Computed values

| Formula | Symmetry | Case | Theory | Remark | Result |
|---|---|---|---|---|---|
| amorphous HfO₂ surface with an OH density of 6.7 nm⁻² | - | reaction O-H* + HfCl4 → O-HfCl3* + HCl at a full inhibitor layer of 2,2,6,6-tetramethyl-3,5-heptanedione (enol) (bound by Hthd + OH* → C11H19O2* + H2O; 1.7 per nm²), less one molecule per cell,, A = 1.19 nm² per cell | HSE06-D3(BJ)//r2SCAN+rVV10 | not checked against measurements; one patch of a glass that a learned potential made | reaction energy (from the separated reactants to the separated products) -1.66 eV |
| bare RuAl(110) | - | C atom (bonded to 2 C and N) of intact adsorbed aniline, coverage 1.00 per nm² | r2SCAN+rVV10 | - | shortest bond length C-C 1.38 Å; longest bond length C-C 1.45 Å; bond length C-N 1.43 Å; height above the adsorbate-free surface's top heavy atom 2.2 Å |
| Ti–N bond cleavage in Ti(OH)₃-NHTi(OH)₃ (a cluster model of an oxidized titanium nitride surface) by HBr in aqueous solution | - | 3 additional explicit water molecules, 1 M preassociated etchant, incoming ligand binds to the metal first | LC-ωPBE-D3(BJ)/SMD//B3LYP-D4 | this method missed its lab check; the change with temperature is unreliable; the metal has fewer neighbors than in many solids, so may react far more easily than its film; the metal may hold too few waters; ωB97M-V's barriers on metals are below measured ones; forms with a further bridge, which can be much lower, were left out | log10 of the Eyring rate per bond in s⁻¹ (80 °C, 1 mol/L of preassociated etchant) 7.6 |
| wet-etch reaction in which aqueous F⁻ breaks the Si-Si bond of silicon modeled as a SiH₂(SiH₃)-SiH₃ cluster | - | 1 further explicit water, etchant at 1 mol/L, associative path | DLPNO-CCSD(T)/CBS//B3LYP-D4 plus ωB97M-V/SMD solvation | this method missed its lab check; no saddle was found, so a constrained structure stands in for it; with so few waters the separated reactants lie too high, so the etchant seems too reactive | Gibbs energy of the third transition state relative to the separated reactants (Si-O forms, 25 °C) 63.9 kJ/mol |
| rhombohedral ZnInGaO₄ | R3m, rhombohedral | Li interstitial defect, ordered structure, +1 charge state | hybrid DFT (HSE06) | - | distance from Li to O (the 3 nearest O) 1.96 Å; stretching force constant between Li and O (the 3 nearest O) 1.3 eV/Å²; distance from Li to Zn (the 3 nearest Zn) 2.41 Å; stretching force constant between Li and Zn (the 3 nearest Zn) 2.8 eV/Å²; distance from Li to O (the 4th to 6th nearest O) 2.58 Å; stretching force constant between Li and O (the 4th to 6th nearest O) -1.1 eV/Å² |
| amorphous In-Ga oxide (In:Ga = 1:2) | - | O atom (bonded to 3 Ga; 3.45 Å from the defect) at interstitial H (charge +1; as a hydroxyl; nearest metals Ga at 2.4 Å, Ga at 2.5 Å, In at 2.6 Å, In at 2.9 Å and In at 3.1 Å) | DFT (r2SCAN) | such values missed their lab check; a learned potential made the glass | quadrupole coupling C_Q of ¹⁷O 4.55 MHz; field-gradient asymmetry η 0.41 |
| splitting of NH₂NH* into co-products NH₂* and NH* on the (321) face of molybdenum | - | - | r2SCAN+rVV10//rev-vdW-DF2 | not checked against measurements | reaction energy (each species adsorbed separately) -2.96 eV |
| amorphous phase of In-Ga-Zn-O with 1:1:2 cation stoichiometry | - | O atom (bonded to 2 Ga and 2 Zn; 2.89 Å from the defect) at interstitial H (charge -1; as H on metal; nearest metals Zn at 1.7 Å, In at 1.9 Å, Zn at 3.2 Å, Ga at 3.3 Å and Ga at 3.3 Å) | DFT (r2SCAN) | such values missed their lab check; a learned potential made the glass; usually not the lowest form at this charge | quadrupole coupling C_Q of ¹⁷O 3.37 MHz; field-gradient asymmetry η 0.74 |
| a-In-Ga-O (cation ratio In:Ga = 1:1) | - | O atom (bonded to 1 In and 2 Ga; to 2 In and 2 Ga without the defect; 3.51 Å from the defect) at an O vacancy holding one H (charge +1; as H on metal; the missing O was bonded to 3 In and 1 Ga; nearest metals Ga at 1.8 Å, In at 2.3 Å, In at 2.4 Å, Ga at 3.2 Å and In at 3.3 Å) | DFT (r2SCAN) | not checked against measurements; a learned potential made the glass; without the cell's charged background, about 0.2 eV higher per unit of positive charge; with the core hole its sign may differ | initial-state O 1s binding-energy shift (relative to its element's mean in the defect-free film) -0.28 eV; initial-state O 1s binding-energy shift (relative to the same atom without the defect) -0.07 eV |
| α-cristobalite SiO2(101) with 4.9 single silanols per nm² | - | etch step (*O)3Si(NH2) + HF(g) + H2O(g) → (*O)3SiF + H2O(g) + NH3(g) (HF replacing NH2, with H2O as the proton's relay), 1.63 nm² cell | transition-state theory on rev-vdW-DF2//r2SCAN+rVV10 | r2SCAN+rVV10 missed its lab check on barriers; the products lie above the transition state | log10 of the rate constant of crossing the barrier in s⁻¹ (from the adsorbed state, 25 °C) 3.5; log10 of the rate constant of crossing the barrier in s⁻¹ (from the adsorbed state, 250 °C) 6.8; log10 of the rate constant of crossing the barrier in s⁻¹ (from the adsorbed state, 600 °C) 8.5 |
| gas-phase reaction SiCl3(CH2CH2CH3) + cyclo[NHSiH2NHSiH2] → SiCl2(CH2CH2CH3)(NHSiH2NHSiH2Cl) | - | second reactant: a molecular model of a silazane ring of two Si; surface modeled: silicon nitride | ωB97M-V//ωB97X-D3(BJ) | not checked against measurements; a structure keeps a stray imaginary mode | reaction enthalpy at 298 K -122.7 kJ/mol; Gibbs energy of reaction at 100 °C and 1 bar -62.3 kJ/mol; Gibbs energy of reaction at 200 °C and 1 bar -44.7 kJ/mol; Gibbs energy of reaction at 300 °C and 1 bar -26.9 kJ/mol; Gibbs energy of reaction at 400 °C and 1 bar -9.1 kJ/mol |
| β-Si₃N₄ | - | C-for-Si substitution, charge 0, Cs symmetry, local vibrational mode: the highest of 3, in a phonon gap | PBEsol at r2SCAN's lattice | its lab check passed, but had no case like this | harmonic wavenumber 808 cm-1 |